Computed values

Crystal  Symmetry  Theory  Remark  Result
PdAgCs₂F₆  Fm3̄m  DFT-r2SCAN  -  CIE L* 51; redness (a*) -25; CIELAB b* (+ yellow, − blue) -13; C* (CIELAB color) 28
K₂Pt(H₂O₂)(CN)₄  C2/c  DFT-r2SCAN  -  n(O 2p) per atom summed over filled states 4.4; O 2p-band center vs. VBM (occupied states) -4.91 eV; n(N 2p) per atom summed over filled states 3.6; N 2p-band center vs. VBM (occupied states) -3.81 eV; n(H 1s) per atom summed over filled states 0.3; H 1s-band center vs. VBM (occupied states) -7.85 eV
AcLa₂O₄Br  P4/mmm  r2SCAN shifted to the HSE06 gap  -  long-wavelength index of refraction 1.99; clamped-ion dielectric permittivity ε(∞) 3.94; refractive index at 589 nm 2.03; birefringence in the long-wavelength limit 0.093; Δn at 589 nm 0.103; V-number 31
BiIn₈Mg₂  P4/mmm  DFT-r2SCAN  -  interband imaginary permittivity ε″ at 0.5 eV 167; interband imaginary permittivity ε″ at 0.75 eV 109; interband imaginary permittivity ε″ at 1 eV 86; interband imaginary permittivity ε″ at 1.25 eV 55; interband imaginary permittivity ε″ at 1.5 eV 38; interband imaginary permittivity ε″ at 2 eV 19
Pd₄La₃Si₂  C2/m  DFT-r2SCAN  metallic, and in good metals electrons carry most of the heat  ratio of bulk modulus to shear modulus 3.68; P-wave velocity V_P 3.89 km s⁻¹; transverse sound velocity 1.74 km s⁻¹; Debye sound velocity v_D 1.96 km s⁻¹; Debye characteristic temperature 208 K; minimum phonon thermal conductivity 0.52 W/(m K)
Cs2KCoF6  Immm  r2SCAN+U shifted to the HSE06 gap  -  long-wavelength index of refraction 1.53; clamped-ion dielectric permittivity ε(∞) 2.35; refractive index at 589 nm 1.55; V-number 49; E_onset (direct absorption, α = 1/μm) 5.08 eV; calculated absorption threshold measured from the band-gap energy 0.96 eV
K2Ti(O2)F4·H2O  P21/c  DFT-r2SCAN  -  d_NN(O–H) 0.97 Å; nearest-neighbour spacing d(O–O) 1.46 Å; d_NN(H–F) 1.79 Å; d_NN(Ti–O) 1.87 Å; d_NN(Ti–F) 1.89 Å; d_NN(K–F) 2.64 Å
Zn₂Ir₂CaB  P4/mmm  DFT-r2SCAN  -  DOS(E_F) 0.31 per eV per atom